Computed values

crystal; symmetry; case; functional; remark; result; measured
IrCo; R3m; Fe substituting for Co (site 4 of 4), 25% Fe; PBEsol; not the ground state; "density of states N(E) averaged over approximately EF ± 0.4 eV 1.250 states/eV per atom; spin polarization near the Fermi level -13.77 %; total spin moment per cell 6.984 μ_B; largest local spin magnetic moment μ_spin 2.123 μ_B"; -
TiTaMo2; Cmcm; (001) face, 9.0 Å thick layer; r²SCAN; -; "average nearest-neighbor distance ⟨dNN⟩ 2.701 Å; z_max − z_min of the slab's atomic positions 6.708 Å; minimum atomic pair distance r_min 2.667 Å"; -
W2Mo3; I4/mmm; (110) face, 8.9 Å thick layer; r2SCAN+SOC; -; electron work function 4.75 eV; -
Ru3CuAl2; P-3m1; (10-10) face, 7.3 Å thick layer; BEEF-vdW; -; electron work function 4.88 eV; -
Na2TiGeO5; P4/nmm; neutral antisite Ti on the Ge sublattice, vs. pure elements, 36 atoms/cell; r2SCAN+rVV10; -; E_form -4.07 eV; -
Fe3Ni4; Immm; (110) surface, 10.1 Å film; PBEsol; -; electron work function 5.10 eV; -
NaInGe; F-43m; neutral In vacancy defect, 24-atom simulation cell; r2SCAN+SOC; -; density of states N(E) averaged over approximately EF ± 0.4 eV 0.261 states/eV per atom; -
Na4InRh3Se8; R-3m; -; DSH; -; calculated Eg 1.66 eV; -
V5CAs3; P63/mcm; vanadium-site Mn (8-fold site), sublattice concentration 1/20; r²SCAN; -; "density of states N(E) averaged over approximately EF ± 0.4 eV 0.711 states/eV per atom; spin polarization near the Fermi level 15.59 %; total spin moment per cell 9.238 μ_B; largest local spin magnetic moment μ_spin 3.309 μ_B"; -
Nb4CoAs; P4/mcc; neutral As-on-Nb antisite, 24-atom cell; OFR2; -; density of states N(E) averaged over approximately EF ± 0.4 eV 0.800 states/eV per atom; -
Ta6SnPb; F4132; -; HSE06; doubtful: it includes the strain energy of another functional's geometry; ΔHf 0.01 eV/atom; -
TaMoN2; P-6m2; -; r2SCAN+SOC; -; volume per atom 10.4 Å³/atom; -
PuH3; P-3m1; Pu-site Hf, sublattice concentration 1/12; PBEsol; -; "density of states N(E) averaged over approximately EF ± 0.4 eV 1.045 states/eV per atom; spin polarization near the Fermi level 8.14 %; total spin moment per cell 4.531 μ_B; largest local spin magnetic moment μ_spin 4.059 μ_B"; -
FeCoNi2; P-3m1; neutral Fe vacancy defect, 36-atom simulation cell; PBEsol; -; "density of states N(E) averaged over approximately EF ± 0.4 eV 1.112 states/eV per atom; spin polarization near the Fermi level -54.91 %; total spin moment per cell 47.14 μ_B; largest local spin magnetic moment μ_spin 2.564 μ_B"; -
TiW2; I4/mmm; (100) face, 11.0 Å thick layer; LDA; doubtful: it includes the strain energy of another functional's geometry; surface formation energy 3.50 J m⁻²; -
Sr2Rh3PtGa4; P-4m2; neutral Rh vacancy defect (5-fold site), vs. pure elements, 30 atoms/cell; PET-OMat-S (machine-learned potential); -; E_form 1.44 eV; -
TiNbGe; P-62m; neutral Ge vacancy defect (9-fold site), vs. pure elements, 27 atoms/cell; SOGGA; doubtful: it includes the strain energy of another functional's geometry; E_form 3.64 eV; -
In3Ga3P5As; Pm; Ga-site Si (site 1 of 3), sublattice concentration 1/6; LDA; -; calculated HOMO-LUMO gap 0.000 eV; -
SiC2N4; Pn-3m; C-site Be, sublattice concentration 1/16; SevenNet-0 (machine-learned potential); -; energy of substitution 1.89 eV; -
GeSi9C2; Pmm2; neutral Si vacancy defect (site 9 of 9), 48-atom simulation cell; HISS; -; density of states N(E) averaged over approximately EF ± 0.4 eV 0.072 states/eV per atom; -
SnZrBr6; C2/m; freestanding sheet, 1-layer-thick film; rVV10; -; effective mass of electrons 0.72 mₑ; -
NbRuCu; I4mm; -; SevenNet-l3i5 (machine-learned potential); -; ΔHf -0.21 eV/atom; -
AgSnF6; P-1; neutral F self-interstitial, vs. pure elements, 32 atoms/cell; PBEsol; -; E_form 0.27 eV; -
Fe5Co3PdNi; P4mm; (110) face, 5.7 Å thick layer; SevenNet-l3i5 (machine-learned potential); -; surface formation energy 2.92 J m⁻²; -
B1 LaTe; -; -; AM05+SOC; -; calculated Eg 0.00 eV; band gap 0 eV (NaCl type, a metal, no gap)
Ir2CoAl4; R-3m; neutral Al vacancy (11-fold site), 28-atom cell; PBEsol; -; density of states N(E) averaged over approximately EF ± 0.4 eV 0.592 states/eV per atom; -
Sr6TeS4Se; C2/m; -; MACE-MPA-0 (machine-learned potential); -; "transverse wave speed cT in a polycrystalline solid 2.657 km/s; Debye temperature ΘD from the average sound velocity 281.6 K"; -
ZrMo2SiC4; P3m1; -; r2SCAN+rVV10; -; ΔHf 0.04 eV/atom; -
Al; I4/mmm; -; AM05; -; density of states N(E) averaged over approximately EF ± 0.4 eV 0.374 states/eV per atom; -
W3Mo; P4/mmm; neutral W-on-Mo antisite, 32-atom cell; PBEsol; -; density of states N(E) averaged over approximately EF ± 0.4 eV 0.511 states/eV per atom; -
CsKNaP; P-3m1; (10-10) face, 9.0 Å thick layer; r2SCAN+D3(BJ); -; ionisation energy 1.78 eV; -
Ti2Pt2NiCuZn2; P-4m2; neutral Zn vacancy, 32-atom cell; PBEsol; -; "mean outward relaxation of the nearest neighbours around the defect -0.091 Å; largest atomic shift in the host crystal 0.260 Å"; -